Simulation summary

Within r²SCAN, Np (P4/nmm) is found to have a lowest zone-center optical phonon frequency (negative if imaginary) of 87.98 cm-1.

Within PET-OMat-S (machine-learned potential), tetragonal CoW<sub>4</sub>P (P4/mcc) is found to have a lowest zone-center optical phonon frequency (negative if imaginary) of 86.38 cm-1.

Within GFN1-xTB (tight binding), tetragonal CSi<sub>7</sub> (I-42m) is found to have a lowest zone-center optical phonon frequency (negative if imaginary) of 154.0 cm-1.

Within MACE-MPA-0 (machine-learned potential), rhombohedral Pb<sub>3</sub>Ge<sub>5</sub> (R3m) is found to have a lowest zone-center optical phonon frequency (negative if imaginary) of 11.50 cm-1.

Within MACE-MPA-0 (machine-learned potential), OsFeNi4 (Pmmm) is found to have a lowest zone-center optical phonon frequency (negative if imaginary) of 83.02 cm-1.

Mo3Al4 (I4/mmm) was studied in PBEsol, where its lowest zone-center optical phonon frequency (negative if imaginary) equals 113.6 cm-1.

hexagonal ordered GaTe<sub>0.5</sub>Se<sub>0.5</sub> (P6<sub>3</sub>mc) (-1.6% equibiaxial strain in (0001)) was studied in r2SCAN+D3(BJ), where its lowest zone-center optical phonon frequency (negative if imaginary) equals 17.39 cm-1.

tetragonal AuCuHgSnTe₄ (I4̄) was studied in SevenNet-0 (machine-learned potential), where its lowest zone-center optical phonon frequency (negative if imaginary) equals 28.73 cm-1.

Within MACE-MPA-0 (machine-learned potential), cubic CdUSr<sub>2</sub>O<sub>6</sub> (Fm-3m) is found to have a lowest zone-center optical phonon frequency (negative if imaginary) of -194.5 cm-1.

tetragonal Ga<sub>2</sub>AgNiZn<sub>4</sub> (P4/mmm) was studied in PBEsol, where its lowest zone-center optical phonon frequency (negative if imaginary) equals -66.20 cm-1.

Within CHGNet 0.3.0 (machine-learned potential), trigonal Ta<sub>2</sub>HfBaO<sub>8</sub> (P-3m1) is found to have a lowest zone-center optical phonon frequency (negative if imaginary) of -67.42 cm-1.

hexagonal close-packed Ni (biaxially strained by -3% in the (10-10) plane, cell otherwise fixed) was studied in r²SCAN, where its lowest zone-center optical phonon frequency (negative if imaginary) equals 113.9 cm-1.

triclinic C<sub>7</sub>H<sub>7</sub>IO<sub>4</sub> (P-1) was studied in SevenNet-0+D3(BJ) (machine-learned potential) (remark: doubtful: it relaxed to a cell whose proportions differ from the given one's by over 8%), where its lowest zone-center optical phonon frequency (negative if imaginary) equals 21.23 cm-1.

Within HISS, Ba3Ga2Ge2 (Immm) is found to have a lowest zone-center optical phonon frequency (negative if imaginary) of 53.94 cm-1.

Within HSE06, tetragonal AgCoCaSi<sub>2</sub> (I-4m2) is found to have a lowest zone-center optical phonon frequency (negative if imaginary) of 125.4 cm-1.

trigonal MgHg<sub>2</sub>SSe<sub>2</sub> (P-3m1) was studied in r²SCAN, where its lowest zone-center optical phonon frequency (negative if imaginary) equals -129.1 cm-1.